Calculated properties

## CsGdSe<sub>4</sub> [#125]
r2SCAN+rVV10 results
band center ε_4p − E<sub>VBM</sub> of occupied Se states: -3.05 eV